First-principles data

Crystal & Symmetry & Theory & Result \\
\hline
Sn2SbSe6 & C2/m & r²SCAN+rVV10 & electrons per atom (filled shells, Sn 5s) 1.3; band centre from the Fermi level (filled shells, Sn 5s) -7.99 eV; electrons per atom (filled shells, Sn 5p) 2.1; electrons per atom (filled shells, Sb 5s) 1.7; band centre from the Fermi level (filled shells, Sb 5s) -9.28 eV; electrons per atom (filled shells, Sb 5p) 2.5 \\
Ba2CrTaO6 & Fm-3m & r²SCAN+U & electrons per atom (filled shells, Ba 5p) 5.9; band centre from the valence band top (filled shells, Ba 5p) -10.75 eV; electrons per atom (filled shells, Cr 3d) 4.1; band centre from the valence band top (filled shells, Cr 3d) -2.29 eV; electrons per atom (filled shells, Ta 5d) 2.5; band centre from the valence band top (filled shells, Ta 5d) -4.07 eV \\
Zr4FeCoP2 & Pm & DFT-r2SCAN & electrons per atom (filled shells, P 3p) 3.8; band centre from the Fermi level (filled shells, P 3p) -4.27 eV \\
Fr2RbCmF6 & Fm-3m & DFT-r2SCAN & electrons per atom (filled shells, Rb 4p) 6.0; band centre from the valence band top (filled shells, Rb 4p) -9.01 eV; electrons per atom (filled shells, Cm 6d) 1.0; band centre from the valence band top (filled shells, Cm 6d) -3.94 eV; electrons per atom (filled shells, Cm 5f) 7.1; band centre from the valence band top (filled shells, Cm 5f) -0.41 eV \\
SrPaUS6 & P-31c & r²SCAN+rVV10 & electrons per atom (filled shells, S 3p) 4.5; band centre from the valence band top (filled shells, S 3p) -1.96 eV \\
Li3Ce2AgS6 & C2/m & DFT-r2SCAN & electrons per atom (filled shells, Ag 4d) 9.8; band centre from the valence band top (filled shells, Ag 4d) -3.36 eV; electrons per atom (filled shells, Ce 5d) 2.2; electrons per atom (filled shells, Ce 4f) 1.0; band centre from the valence band top (filled shells, Ce 4f) -1.50 eV; electrons per atom (filled shells, S 3p) 4.7 \\
Ni4SnAs3 & Imm2 & DFT-r2SCAN & electrons per atom (filled shells, As 4s) 1.7; band centre from the Fermi level (filled shells, As 4s) -11.78 eV; electrons per atom (filled shells, As 4p) 3.7; band centre from the Fermi level (filled shells, As 4p) -4.34 eV \\
La3Ce2PuN6 & C2/m & DFT-r2SCAN & electrons per atom (filled shells, La 5d) 1.5; band centre from the Fermi level (filled shells, La 5d) -2.44 eV; electrons per atom (filled shells, La 4f) 0.2; band centre from the Fermi level (filled shells, La 4f) -2.34 eV; electrons per atom (filled shells, Ce 5d) 1.6; band centre from the Fermi level (filled shells, Ce 5d) -2.75 eV \\
SrMgN & Cmcm & r²SCAN+rVV10 & electrons per atom (filled shells, N 2p) 5.0; band centre from the Fermi level (filled shells, N 2p) -2.94 eV \\
EuSn & Cmcm & DFT-r2SCAN & electrons per atom (filled shells, Eu 5d) 1.5; band centre from the Fermi level (filled shells, Eu 5d) -2.27 eV; electrons per atom (filled shells, Eu 4f) 6.9; band centre from the Fermi level (filled shells, Eu 4f) -0.31 eV; electrons per atom (filled shells, Sn 5s) 1.3; band centre from the Fermi level (filled shells, Sn 5s) -7.28 eV \\
Y2Zn12Ga5 & R-3m & DFT-r2SCAN & electrons per atom (filled shells, Ga 4p) 2.9; band centre from the Fermi level (filled shells, Ga 4p) -4.34 eV \\
Hf(BH4)4 & P-43m & r²SCAN+rVV10 & electrons per atom (filled shells, Hf 5d) 2.6; band centre from the valence band top (filled shells, Hf 5d) -2.75 eV; electrons per atom (filled shells, B 2p) 2.6; band centre from the valence band top (filled shells, B 2p) -1.43 eV; electrons per atom (filled shells, H 1s) 0.9; band centre from the valence band top (filled shells, H 1s) -2.64 eV \\
Ti2CuBi3 & P-4m2 & DFT-r2SCAN & electrons per atom (filled shells, Bi 6p) 3.6; band centre from the Fermi level (filled shells, Bi 6p) -2.85 eV \\
Lu13Ni6In & R-3m & DFT-r2SCAN & electrons per atom (filled shells, In 5s) 1.1; band centre from the Fermi level (filled shells, In 5s) -6.02 eV; electrons per atom (filled shells, In 5p) 2.6; band centre from the Fermi level (filled shells, In 5p) -2.01 eV \\
Ni3RuGa4 & P4/mmm & DFT-r2SCAN & electrons per atom (filled shells, Ni 3d) 8.9; band centre from the Fermi level (filled shells, Ni 3d) -2.25 eV; electrons per atom (filled shells, Ru 4d) 7.6; band centre from the Fermi level (filled shells, Ru 4d) -2.40 eV; electrons per atom (filled shells, Ga 4s) 1.0; band centre from the Fermi level (filled shells, Ga 4s) -7.87 eV \\
LaMgNiAl & Amm2 & DFT-r2SCAN & electrons per atom (filled shells, Al 3p) 2.5; band centre from the Fermi level (filled shells, Al 3p) -2.43 eV \\